Computed values

Ta$_{4}$Ti$_{2}$SnPb (C2, no. 5) by r2SCAN+SOC (remark: doubtful: it includes the strain energy of another functional's geometry) -> energy of mixing from Ti6SnPb and Ta6SnPb in the F4132 structure 15.87 meV/atom